DFT results

According to DD-r2SCANH, CaAu2SiS4 (I222) has a computed band gap of 2.70 eV.
According to r2SCAN0, SnRb2ClBr5 (I4mm) has a computed band gap of 3.63 eV.
According to optB88-vdW, IrCaNaH6 (P4/nmm) has a computed band gap of 3.36 eV.
At the r2SCAN meta-GGA level, IrRu5 (Amm2) shows a computed band gap of 0.00 eV.
At the HSE06+D3 level, C6H18SSi2 (C2/c) (at 4 GPa) shows a computed band gap of 6.46 eV.
At the HISS level, beta-CdUO4 shows a computed band gap of 4.75 eV.
According to rev-vdW-DF2, Ni2Sc2Se7 (Fd-3m) has a computed band gap of 0.00 eV.
According to HSE06 hybrid DFT, ScMgNO (Pbcm) (at 3 GPa) has a computed band gap of 2.72 eV.
According to r2SCAN meta-GGA, Ni4PdCo2Pt (Pmmm) (+0.5% uniaxial strain along [100]) has a computed band gap of 0.00 eV.
At the GW (G0W0@HSE06) level, CoCl3 (C2/m) shows a computed band gap of 4.46 eV.
At the r2SCAN meta-GGA level, Cd2Pb2Sb3P (C2) (on the lattice of Cd2Ge2Sb3P) shows a computed band gap of 0.00 eV.
According to GGA-PBEsol, AgCuY2Se4 (Pm) (-1.2% biaxial strain in the (001) plane) has a computed band gap of 1.16 eV.